First-principles data

| formula | space group | system | theory | remark | γ_surf [J m-2] |
|---|---|---|---|---|---|
| Ag8Cu | P-31m | (0001) surface, 20.8 Å film | MEAM (force field) | - | 0.84 |
| In₄Ni₃ | C2/m | (001) facet, 14.7 Å thick film | BLYP | doubtful: it includes the strain energy of another functional's geometry | 0.55 |
| GaAl2P3 | C2221 | (110) surface, 10.4 Å film | hybrid DFT (HSE06) | - | 1.64 |
| Au₃InSb₂ | I4/mmm | (001) facet, 8.6 Å thick film | DFT (r2SCAN) | - | 0.25 |
| Cl₅Cs₂MoO | I4mm | (100) facet, 7.2 Å thick film | DFT (r2SCAN) | - | 0.11 |
| AgCa₂Mg₃ | P6₃/mmc | (101̄0) facet, 5.3 Å thick film | r2SCAN+D4 | doubtful: it includes the strain energy of another functional's geometry | 0.70 |
| Se₄Sn₃ | C2/m | (001) facet, 18.6 Å thick film | TM | doubtful: it includes the strain energy of another functional's geometry | 0.48 |
| AuIn | P6₃/mmc | (101̄0) facet, 11.2 Å thick film | hybrid DFT (HSE06) | doubtful: it includes the strain energy of another functional's geometry | 0.61 |
| Sr2HfBiO6 | P21/c | (010) surface, 6.0 Å film | WC | doubtful: it includes the strain energy of another functional's geometry | 1.07 |
| La2InGe | Amm2 | (010) surface, 4.6 Å film | hybrid DFT (HSE06) | doubtful: it includes the strain energy of another functional's geometry | 1.03 |
| KLiSbTl | R3m | (112̄0) facet, 4.7 Å thick film | DFT (r2SCAN) | - | 0.33 |
| CdSnO2 | P21/m | (001) surface, 15.3 Å film | PET-OMAD-S (machine-learned potential) | - | 0.60 |
| Rh₃SiY₂ | P6₃/mmc | (101̄0) facet, 14.2 Å thick film | PET-OMat-S (machine-learned potential) | - | 1.43 |
| Mo₃Nb₂Si₁₀ | Fmmm | (010) facet, 8.0 Å thick film | HSE03 | doubtful: it includes the strain energy of another functional's geometry | 2.24 |
| C₂MoV | P3̄m1 | (101̄0) facet, 12.4 Å thick film | DFT (PBEsol) | - | 2.23 |
| MgHgS2 | Pmc21 | (110) surface, 10.6 Å film | hybrid DFT (HSE06) | - | 0.35 |